Calculated properties

* YNa3Si6O15 [No. 12]: r²SCAN ε_∞ (r2SCAN) 2.42
* ScY3Si4O14 [No. 3]: r²SCAN ε_∞ (r2SCAN) 3.13
* Bi2CaO4 [No. 12]: r²SCAN ε_∞ (r2SCAN) 4.68
* Ir2CdTe4 [No. 227]: r²SCAN ε_∞ (r2SCAN) 14.45
* GaO2H [No. 160]: r²SCAN ε_∞ (r2SCAN) 3.28
* anorpiment (As2S3): r²SCAN ε_∞ (r2SCAN) 6.10 [expt.: As2S3 (phase not stated): electronic permittivity 7.5]
* Zn2HfTiN4 [Pc]: r²SCAN ε_∞ (r2SCAN) 8.73
* NbTlO2Cl2 [No. 38]: r²SCAN ε_∞ (r2SCAN) 4.55
* CdNaBS3 [No. 9]: r²SCAN ε_∞ (r2SCAN) 4.76
* GeSe [No. 36]: r²SCAN ε_∞ (r2SCAN) 23.83
* AuYO2 [No. 166]: r²SCAN ε_∞ (r2SCAN) 5.12
* LiZnInAsP [P3m1]: r²SCAN ε_∞ (r2SCAN) 11.10
* Al2HgTe4 [No. 7]: r²SCAN ε_∞ (r2SCAN) 8.12
* NbGaSrBaO6 [No. 216]: r²SCAN ε_∞ (r2SCAN) 4.53
* V3Zn3Na4O12Cl [No. 173]: r²SCAN ε_∞ (r2SCAN) 2.60
* NbNa3O4 [No. 13]: r²SCAN ε_∞ (r2SCAN) 3.32
* GaCd2F7 [No. 12]: r²SCAN ε_∞ (r2SCAN) 2.53
* Sc2Ba2O5 [No. 55]: r²SCAN ε_∞ (r2SCAN) 4.10
* HfHgF6 [No. 148]: r²SCAN ε_∞ (r2SCAN) 2.40
* Nb6HfBaK3Rb3O21 [No. 1]: r²SCAN ε_∞ (r2SCAN) 4.83
* Ba3P2O8 [No. 166]: r²SCAN ε_∞ (r2SCAN) 3.11
* SnHfO4 [No. 14]: r²SCAN ε_∞ (r2SCAN) 4.27
* ReSmCs2N4 [No. 31]: r²SCAN ε_∞ (r2SCAN) 5.06
* Ni3Zn10O16 [No. 12]: r²SCAN ε_∞ (r2SCAN) 7.49
* HgK2Cl4 [No. 65]: r²SCAN ε_∞ (r2SCAN) 2.55
* InKSe [No. 31]: r²SCAN ε_∞ (r2SCAN) 6.27
* MgNaRbBr2Cl2 [No. 14]: r²SCAN ε_∞ (r2SCAN) 2.72
* Zn2InAsSe2 [Imm2]: r²SCAN ε_∞ (r2SCAN) 8.04
* chalcopyrite SnZnP2 [No. 122]: r²SCAN ε_∞ (r2SCAN) 10.53 [expt.: electronic permittivity 8.08 (chalcopyrite, 300 K)]
* CuRbTeS3 [No. 198]: r²SCAN ε_∞ (r2SCAN) 4.99
* InAuMgS3 [No. 160]: r²SCAN ε_∞ (r2SCAN) 5.51
* Cu2InAlSeS3 [P1]: r²SCAN ε_∞ (r2SCAN) 7.28